Calculated properties

## KLiCdS2 (P3m1)
PBEsol results
conduction-band effective mass: 0.22 m₀